Computed values

Compound & Space group & Case & experimental value & Theory & Remark & Theoretical band gap [eV] \\
\hline
InCdGaF6 & P312, No. 149 & - & - & GW (G0W0 from HSE06) & - & 5.92 \\
ScRuCo2C & P4/mmm, No. 123 & (001)-plane biaxial strain: -1% & - & PBEsol+SOC & - & 0.00 \\
KBaSrLa3Ca6 & I4mm & - & - & r²SCAN & - & 0.00 \\
ZrCoNiSi2 & I-4m2, No. 119 & +1% axial strain in the [001] direction & - & HISS & - & 0.00 \\
MgZrTiO5 & Cmc21 & at 4 GPa & - & PBEsol & - & 3.35 \\
ordered IrBiTe0.25Se0.75 & R3, No. 146 & - & - & HSE06 & - & 0.99 \\
Pb5ZnSe6 & C2/m, No. 12 & - & - & HISS+SOC & - & 0.85 \\
ditantalum silicide & I4/mcm, No. 140 & (110)-plane biaxial strain: -2.4% & unstrained Ta2Si (I4/mcm): band gap = 0 eV (metallic, no gap) & r²SCAN & - & 0.00 \\
Au5Ge & C2/m, No. 12 & - & - & r²SCAN & - & 0.00 \\
Pb2MnTeO6 & Fm-3m, No. 225 & - & - & HSE12 & not the ground state & 3.06 \\
NiSc2S4 & C2/m, No. 12 & - & - & HSE12 & not the ground state & 2.75 \\
ordered ZnS0.5Se0.5 & P3m1, No. 156 & (0001)-plane biaxial strain: +0.5% & - & TASK & - & 3.14 \\